## a C vacancy near the interface of nitrided SiO2 on the polar faces of 4H-SiC, 0.8 Å into the 4H-SiC from interface 2, the C face, (000-1), of 4H-SiC against nitrided SiO2, at a site bonded to 1 O + 3 Si
DFT-HSE06 results
remark: one site in one model; shallow levels aren't counted; the defect moves or rebonds away from this site
q(E_F = E_VBM), 4H-SiC: 2 e
defect charge state with the Fermi level at the conduction band edge of 4H-SiC: 0.00 e

## amorphous 10:1:1 indium-gallium-zinc oxide, H on metal at an O vacancy holding two H (charge 0)
HSE06 on r2SCAN geometries results
remark: such values missed their lab check, which had only other elements; a learned potential made the glass; some sites include a lasting rearrangement of the glass
arithmetic mean of the ²H C_Q magnitudes at 14 sites: 0.058 MHz
lower end of the range of ²H C_Q magnitudes at 14 sites: 0.028 MHz
largest ²H NMR quadrupolar coupling magnitude C_Q in a set of 14 sites: 0.087 MHz
1σ spread in the magnitude of C_Q(²H) across 14 sites: 0.017 MHz

## monoclinic hafnium oxide, Ir(i) center, charge +2, spin 1/2, about Ci symmetry, nucleus: Hf with 7 O at 2.04 to 2.23 Å, 7.03 Å from the atom with the most spin, mean of 2 alike
PBEsol on HSE06 geometries results
Voronoi atomic spin population ρ: 0.001 electrons

## Ta(CH3)3Cl2 adsorbed on Ta-precovered (17.7 nm⁻²) Si-terminated TaSi2(10-12), 1.53 nm² surface supercell
rev-vdW-DF2 results
remark: the surface itself rearranges; it may split as it lands; the layer has a lower arrangement that the search missed
q_Bader(ads): -1.73 e
adsorption-induced work function change: -0.08 eV
highest harmonic vibrational frequency of the adsorbate: 3003 cm^-1